Calculated properties

Calculations on the band of the scissor of NH2 bonded to Hf (one mode per cell) at the reacting site before the step N-Hf(NH2)(NEtMe)2* + NH3 → N-Hf(NH2)2(NEtMe)* + HNEtMe (earlier: Hf(NEtMe)4 binds at N-H and loses NEtMe as HNEtMe, then NH3 replaces the grafted group's NEtMe with NH2, releasing HNEtMe) on β-Si$_{3}$N$_{4}$(0001) with 6.0 NH$_{2}$/nm² and 6.0 NH/nm² (1.5 nm² cell) with r2SCAN+rVV10 (remark: such values missed their lab check in r2SCAN+rVV10) yield a harmonic frequency ω of 1549 cm-1 and a harmonic wavenumber after deuteration (H → D) of 1149 cm-1.

With DD-RSH-CAM, we obtain for nitrogen in an interstitial position in cristobalite-like GeSe$_{2}$ [I$\bar{4}$2d] (remark: a lower state may be missing; this method missed its lab check on levels) a ZPL position for hole capture by a center of charge -1 of 1.65 eV, a Franck–Condon relaxation energy on hole trapping by the -1 charge state of 0.92 eV, an average phonon energy for hole capture in charge state -1 of 26 meV, a classical energy barrier for hole capture by multiphonon emission at charge -1 of 0.14 eV, an emission maximum assuming radiative hole capture by a center of charge -1 of 0.73 eV and a spectral width of the emission at T = 300 K (h⁺ capture, initial q = -1) of 0.53 eV.

With HSE06, we obtain for a carbon antisite on the silicon site neighboring a native carbon interstitial in 4H-SiC [P6$_{3}$mc] (4H polytype, charge -1, spin 1/2, on the quasi-cubic site of Si, about Cs symmetry, nucleus: C with 4 Si at 1.86 to 1.89 Å, 4.29 Å from the atom with the most spin, mean of 2 alike) an isotropic HFCC for ¹³C of 10.5 MHz, a ¹³C anisotropic hyperfine parameter b (A∥ = a + 2b) of 1.05 MHz, a net unpaired spin inside the atomic Voronoi polyhedron of 0.010 electrons, a l = 0 projected spin population in the atom's PAW sphere of 0.002 electrons and a p-projected spin magnetization within the atom's PAW sphere of 0.004 electrons.

Calculations on a substitutional nitrogen atom neighboring oxygen in an interstitial position in Si (net spin 0 μB at charge +1 and 1 μB at charge 0) with DD-r2SCAN yield a ΔQ in the one-dimensional configuration coordinate diagram (+1/0) of 4.87 amu^½ Å and a largest atomic displacement between the +1 and 0 charge states of 0.61 Å.

Calculations on a C atom (bonded to 2 H and 2 C; C-C 1.52 to 1.54 Å) of intact adsorbed (benzene)(1,3-cyclohexadiene)ruthenium on amorphous SiO$_{2}$ after drying, with 1.4 free OH/nm² and exposed, strained Si centers (coverage 0.69 per nm²) with r2SCAN on r2SCAN+rVV10 geometries (remark: one small patch, and a learned potential made the glass; the surface is metastable, as it has a lower form) yield an initial-state Bader charge of C (no core hole) of 0.02 e, a net Bader charge of the core-ionized carbon atom, core-hole charge included of -1.05 e and a change in adsorbate Bader electron population from the ground state to the core-hole state (overestimates electron transfer) of 0.09.

With PBEsol on HSE06 geometries, we obtain for a substitutional magnesium impurity at the hafnium site neighboring a substitutional silicon impurity at the hafnium site in ordered Hf$_{0.5}$Zr$_{0.5}$O$_{2}$ [Pc] (polar orthorhombic phase, Hf and Zr in alternate (001) planes, charge -1, spin 1/2, about C1 symmetry, nucleus: Hf with 7 O at 2.04 to 2.20 Å, 2.04 Å from the atom with the most spin) (remark: this charge is never the stable one; the isotropic part lacks core polarization) a ¹⁷⁷Hf Fermi contact hyperfine interaction of -21.2 MHz and a ¹⁷⁷Hf anisotropic hyperfine parameter b (A∥ = a + 2b) of 0.32 MHz.

With DD-RSH-CAM, we obtain for a substitutional iron impurity at the magnesium site in ordered Mg$_{0.5}$Zn$_{0.5}$O [Pmc2$_{1}$] (an ordered alloy) a closest iron–oxygen distance, charge state +1 of 1.89 Å, a Fe displacement from the ideal lattice site, charge state +1 of 0.01 Å, a closest iron–oxygen distance, charge state 0 of 2.00 Å and a Fe displacement from the ideal lattice site, charge state 0 of 0.04 Å.

Calculations on gaseous GaMe(OSiMe3) (name: methyl(trimethylsiloxo)gallium) with binary-encounter-Bethe (BEB) theory on G0W0 levels//ωB97X-D3(BJ) (remark: not checked against measurements) yield a total electron-impact ionization cross section at 8 eV of 0.0381 Å², a total electron-impact ionization cross section at 10 eV of 0.284 Å², a total electron-impact ionization cross section at 12 eV of 0.968 Å², a total electron-impact ionization cross section at 15 eV of 3.14 Å², a total electron-impact ionization cross section at 20 eV of 8.13 Å² and a total electron-impact ionization cross section at 30 eV of 14.9 Å².

Calculations on the bcc W Σ5 (210)[001] symmetrical tilt grain boundary containing Mg (substituting for W, 1.11 solute atoms per nm²) with PBEsol + spin-orbit coupling + Landauer transport (remark: the same calculation in r2SCAN missed its lab check on pure metals' clean boundaries; may not be converged) yield an increase in resistance-area product over the clean boundary of 0.11 fΩ m², a resistance-area product of 1.70 fΩ m², a mean electron reflectance of 57.4 % and a ballistic Landauer conductance per unit area of 0.3377 ×10¹⁵ S/m².

With rev-vdW-DF2, we obtain for Si3H8 adsorbed on Si-terminated Mo3Si(110) precovered with 3.7 PF3 per nm² (1.35 nm² cell) (remark: this method missed its lab check on clean surfaces; the layer rearranges into a higher form than its reference, and a lower one may exist) an E$_{ads}$ (negative if bound) of -1.41 eV.

With HSE06, we obtain for a substitutional platinum impurity at the gallium site in CuAu-I ordered In$_{0.5}$Ga$_{0.5}$As (an ordered alloy, in its lowest form at each charge) (remark: the spin is unsure; not checked against measurements) a (0/+1) level relative to the valence band maximum of 0.12 eV, a pressure coefficient of ε(+1/0) − E$_{V}$ of -7 meV/GPa and a pressure coefficient of the depth of the (+1/0) charge transition level below the conduction band edge of 111 meV/GPa.

With a mean-field microkinetic model on r2SCAN+rVV10//rev-vdW-DF2 (worse than guessing on published processes), we obtain for thermal ALD of Pt on Pt(111) from Pt(MeCp)(CH3)3, then CH3CH2OH (doses: 10 Pa for 2 s then 100 Pa for 10 s, with 5 s purges) (remark: this model missed its lab check; the model has no sink for the precursor's carbon, so any that stays limits growth; no growth of Pt, with solid C favoured; that may be false, as this functional puts deposition too far uphill) a net growth per cycle of platinum at a deposition temperature of 100 °C of 0.00 atoms/nm², a net growth per cycle of platinum at a deposition temperature of 200 °C of 0.00 atoms/nm², a net growth per cycle of platinum at a deposition temperature of 300 °C of 0.00 atoms/nm² and a net growth per cycle of platinum at a deposition temperature of 400 °C of 0.00 atoms/nm².

Calculations on substitution of Si by W at the coincidence interface formed by the Si-terminated (111) surface of CoSi$_{2}$ and the N-terminated (0001) surface of WC-type TaN (one solute atom per 0.86 nm², matched at 7:12 surface cells, rotated by 10.9°, TaN strained by -2.2% and -2.2%) with r2SCAN (remark: not checked against measurements; an idealized interface, with no sites tried inside the TaN; a lower structure may exist; the clean interface may be only metastable; the conductor would break within itself first; the fracture surfaces are metastable) yield an E$_{seg}$^surf for solute left on TaN after separation (reference: substitutional site in bulk CoSi$_{2}$, negative if bound) of -0.37 eV.

With HSE06 on r2SCAN geometries, we obtain for an O atom (bonded to 1 Ga and 2 Zn; 3.08 Å from the defect) at interstitial H (charge +1; as a hydroxyl; nearest metals Zn at 2.4 Å, Zn at 2.5 Å, Zn at 2.5 Å, Zn at 2.7 Å and In at 3.2 Å) in a-InGaZnO (In:Ga:Zn = 1:1:4) (remark: such values missed their lab check; a learned potential made the glass) a C_Q(¹⁷O) of 4.25 MHz.

Calculations on the reaction Li* + F* + Hacnac(g) → Li vacancy + Li(acnac)(g) + HF(g) (acnac = 4-iminopent-2-en-2-olate) at a top Li atom (originally bonded to 5 F) on LiF(100) surface (1.18 nm² cell) with RPBE//r2SCAN+rVV10 (remark: r2SCAN+rVV10 missed its lab check on which materials etch) yield a net reaction energy per atom removed of 2.99 eV.

Calculations on the gas-phase dissociation Fe(CO)3(PF3)⁺ → Fe(CO)2(PF3)⁺ + CO with ωB97M-V//ωB97X-D3(BJ) (remark: not checked against measurements; far from the other functionals; a ground state's spin is unsure) yield a ΔE$_{diss}$(0 K) of 0.89 eV.

With optB86b-vdW on r2SCAN geometries, we obtain for vacancy-mediated titanium diffusion in VN [P$\bar{6}$m2] (on V's site, paired with a vacancy of V) (remark: the same calculation in r2SCAN missed its lab check) an activation energy of diffusion at a fixed vacancy concentration of 2.27 eV.

With HSE06, we obtain for amorphous Ga$_{2}$O$_{3}$ containing an O_i defect (mean over sites) (remark: a learned potential made the glass; not checked against measurements; it may sooner change its charge at most sites; a lower hop is often missed) a lowest single-hop barrier (charge 0, the O-O bond passes to another pair of O) of 1.48 eV.

Calculations on the reaction Ir(EtCp)(chd)* → Ir(chd)* + (EtCp)* on Ir(211) (chd: 1,3-cyclohexadiene) with harmonic transition-state theory on rev-vdW-DF2 (remark: this method missed its lab check on barriers; an adsorbate's ring lies on the surface, and has nearly left its metal) yield a log₁₀ of the forward rate constant k$_{f}$ (s⁻¹) at 200 °C of 11.9, a log₁₀ of the forward rate constant k$_{f}$ (s⁻¹) at 300 °C of 12.1 and a log₁₀ of the forward rate constant k$_{f}$ (s⁻¹) at 400 °C of 12.3.

With r2SCAN+rVV10//rev-vdW-DF2, we obtain for the reaction Rh(hfac)(CO)2* → Rh(CO)2* + hfac* on Rh(111) precovered with 23.5 B per nm² (1.57 nm² cell, hfac: hexafluoroacetylacetonate) (remark: the same calculation in rev-vdW-DF2 missed its lab check on clean surfaces' barriers; the layer has a lower arrangement that the search missed; the saddle has no imaginary mode on a rigid slab; the surface itself rearranges; the search may have missed a lower arrangement of the layer; DFT didn't follow the whole path; an earlier saddle may be higher; the slab's lower magnetic state isn't used) a transition-state energy relative to the gas-phase reactant of -3.24 eV and a ΔE$_{a}$,app (covered − clean), with gas-phase reference states of 0.13 eV.

Calculations on the recoil ejection of Ga from the surface of clean GaAs(110) surface (kick 25° from the outward normal at a random open azimuth to the Ga atom, which has 3 Ga-As bonds to the surface and lies 0.66 Å below the highest atom, 1.35 nm² cell at 0 K, one trajectory after a recoil of 6.752 eV) with r2SCAN molecular dynamics yield a kinetic energy of Ga along the surface normal at t = 128.36 fs of 1.36 eV, a kinetic energy of Ga along the surface normal at t = 154.63 fs of 1.03 eV and a kinetic energy of Ga along the surface normal at t = 188.46 fs of 0.83 eV.

Calculations on Hf at the coincidence interface of Rh(111) with Ti-terminated TiN(111) (substituting on the most compressed Rh site, one solute atom per 1.00 nm², matched at 16:13 surface cells, rotated by 13.9°, TiN strained by -0.4% and -0.4%) with r2SCAN (remark: not checked against measurements; an idealized interface, with no sites tried inside the TiN) yield a solute binding energy relative to a substitutional site in bulk Rh, negative if bound of 0.31 eV.

With r2SCAN, we obtain for a substitutional antimony impurity at the tungsten site in WSi$_{2}$ [I4/mmm] a QTAIM atomic charge q(Sb) of 0.20 e, a Sb magnetic moment of 0 μB, an Ω$_{rel}$ of 14.5 Å^3, a closest Sb-Si contact of 2.74 Å and a closest Sb-W contact of 3.18 Å.

With HSE06 on r2SCAN geometries, we obtain for a Zn atom (bonded to 4 O; 3.49 Å from the defect) at an O vacancy holding one H (charge +1; as H on metal; the missing O was bonded to 2 In and 2 Zn; nearest metals Zn at 1.7 Å, In at 2.2 Å, In at 2.5 Å, Zn at 2.7 Å and Ga at 3.2 Å) in a-InGaZnO (In:Ga:Zn = 1:1:2) (remark: such values missed their lab check; a learned potential made the glass) a nuclear quadrupole coupling constant C_Q of ⁶⁷Zn of -18.4 MHz.

Calculations on a substitutional nitrogen impurity at the oxygen site neighboring a substitutional yttrium impurity at the germanium site in alpha-quartz GeO$_{2}$ (in its lowest form at each charge) with HSE06 (remark: the pair may not be bound; not checked against measurements) yield a hydrostatic strain-induced shift in formation energy for charge state q = -2 at ΔV/V = -1.5%, with E$_{F}$ at the valence band maximum of 47 meV, a hydrostatic strain-induced shift in formation energy for charge state q = -2 at ΔV/V = +1.5%, with E$_{F}$ at the valence band maximum of -50 meV, a strain-induced shift in formation energy under -2% in-plane biaxial strain on (001), q = -2, E$_{F}$ = E$_{VBM}$ of -49 meV, a strain-induced shift in formation energy under +2% in-plane biaxial strain on (001), q = -2, E$_{F}$ = E$_{VBM}$ of -48 meV, a ΔE$_{form}$ (-1% strain, uniaxial stress ∥ [100], q = -2, E$_{F}$ at VBM, most stable orientation) of -37 meV and a ΔE$_{form}$ (+1% strain, uniaxial stress ∥ [100], q = -2, E$_{F}$ at VBM, most stable orientation) of -27 meV.

Calculations on Mn on Ga's site in InGaZnO4 [P2/m] (Ga and Zn ordered in rows, charge -1, spin 5/2, about Cs symmetry, nucleus: O with 2 Zn at 1.93 Å, 1 Ga at 2.01 Å and 1 Mn at 2.06 Å, 2.06 Å from the atom with the most spin) with r2SCAN on HSE06 geometries yield a ¹⁷O nuclear quadrupole coupling e²Qq/h of 1.17 MHz and a net unpaired spin inside the atomic Voronoi polyhedron of 0.076 electrons.

Calculations on H interstitial in an amorphous In-Sb mixed oxide (In:Sb = 5:1 by moles of metal) (charge -1, with H bonded to In at 1.90 Å, In at 1.93 Å, and 2.53 Å from the nearest O) with r2SCAN (remark: a learned potential made the glass; this method's wavenumbers just missed their lab check) yield a wavenumber of the stiffest harmonic H mode of 1283 cm-1 and a net charge on H by Bader partitioning of -0.44 e.

With r2SCAN, we obtain for wurtzite AlN with Mg on 8.33% of the cation sites and Ti on 8.33% of the cation sites ((0001) film at +2% biaxial strain, one quasi-random Al40Mg4Ti4N48 cell, lowest unconstrained path found for polarization reversal in 48 formula units) (remark: not checked against measurements) an energy barrier to polarisation reversal, ΔE$_{b}$ of 69.5 meV per formula unit.

With r2SCAN+rVV10, we obtain for the etch step (*Ge)(*Si)GeF2 + H(g) → (*Si)GeHF2 + *Ge• (H• breaking the Ge-Ge back bond; once the site has reacted with 1 F2) on F-covered Si$_{0.5}$Ge$_{0.5}$(100) surface (2×1, 1 F on each dimer atom) (at a site with one Ge that starts bonded to F at 1.72, F at 1.78, Si at 2.40 and Ge at 2.43 Å, whose 2.43 Å bond breaks, 1.22 nm² cell) (remark: not checked against measurements; one random arrangement of the alloy) a relative energy of the product (separated reactants = 0) of -1.07 eV and a relative energy of the product at the best site found (separated reactants as zero) of -1.34 eV.

With RPBE at r2SCAN's lattice, we obtain for a substitutional phosphorus impurity at the tellurium site neighboring hydrogen in an interstitial position in ZnTe (charge 0, C3v symmetry, local vibrational mode: the 3rd highest of 7 found about its light atoms, 2-fold degenerate) (remark: the defect has a further local mode, which wasn't calculated) a harmonic wavenumber for a supercell of 64 lattice sites with single-k-point sampling of 324 cm-1.

With rev-vdW-DF2, we obtain for the reaction Ru(acac)3* + O* → Ru(CH3C(O)CHC(CH2)O)(acac)2* + OH* on Ru(0001) precovered with 5.0 O per nm² (1.59 nm² cell, acac: acetylacetonate) a length of the breaking C-H bond in the transition state of 1.41 Å, a H-O bond length in the transition state (forming bond) of 1.38 Å, a magnitude of the TS imaginary frequency with the slab atoms held fixed of 1485 cm-1 and a zero-point energy correction to the forward activation energy of -0.10 eV.

With r2SCAN-D4/SMD//B3LYP-D4, we obtain for the aqueous oxidation of the Si-Si bond of SiF3-SiH3 (a cluster model of silicon) by H2O2 with F⁻ (3 further explicit waters, etchant at 1 mol/L, its parts already together, multistep oxidation) (remark: this method missed its lab check; no saddle was found, so a constrained structure stands in for it) a G$_{rel}$ of the 1st TS (forming Si–F bond, 25 °C, zero at separated reactants) of 26.6 kJ mol⁻¹.